DFT results

- HCHO adsorbed on Ir(111) with a precoverage of 2.9 CH2CHCH2 nm⁻², surface cell area 1.03 nm²: r2SCAN+rVV10//rev-vdW-DF2 (remark: the same calculation in rev-vdW-DF2 missed its lab check on clean surfaces) adsorption energy (negative if bound) -1.30 eV
- cyclopentadiene adsorbed on Al/Ru-terminated RuAl(110): r2SCAN+rVV10//rev-vdW-DF2 (remark: the same calculation in rev-vdW-DF2 missed its lab check; the slab's lower magnetic state isn't used) adsorption energy (negative if bound) -2.26 eV, formation energy (against CH4(g) and H2(g)) 4.50 eV
- iPrOH adsorbed on bare hexagonal La2O3(0001), molecularly adsorbed at 0.83 per nm²: ωB97M-V//r2SCAN+rVV10 adsorption energy (negative if bound) -0.88 eV
- BF3 at the mono-Cl-terminated Si(111) surface, one Cl per topmost Si, molecularly adsorbed at 0.87 per nm²: HSE06-D3//r2SCAN+rVV10 (remark: not checked against measurements) adsorption energy (negative if bound) -0.14 eV
- Ru(CH3)Cp(CO)2 adsorbed on Ru(0001) precovered with 10.1 O per nm², surface cell area 1.59 nm²: optB88-vdW//rev-vdW-DF2 (remark: the same calculation in rev-vdW-DF2 missed its lab check on clean surfaces) adsorption energy (negative if bound) -1.20 eV
- Ni(tmeda)Cl2 adsorbed on Ni/Si-terminated NiSi(111) precovered with 5.2 Cl per nm², 1.54 nm² cell, tmeda: tetramethylethylenediamine: rev-vdW-DF2 (remark: this method missed its lab check on clean surfaces; the layer rearranges into a higher form than its reference, and a lower one may exist; the search may have missed a lower arrangement of the layer) adsorption energy (negative if bound) -1.20 eV
- RuCp2 adsorbed on amorphous Si3N4 with 4.3 F and 4.3 NH per nm², molecularly adsorbed at 0.86 per nm²: HSE06-D3//r2SCAN+rVV10 (remark: not checked against measurements; one small patch, and a learned potential made the glass; the surface is metastable, as it has a lower form) adsorption energy (negative if bound) -0.75 eV
- PH3 adsorbed on bare RuO2(110), coverage 0.85 per nm², intact: r2SCAN+rVV10 (remark: this method missed its lab check; the slab's magnetism is unchecked; the slab's magnetism is probably much exaggerated; at best metastable, as a reacted form is lower in r2SCAN+rVV10) adsorption energy (negative if bound) -1.63 eV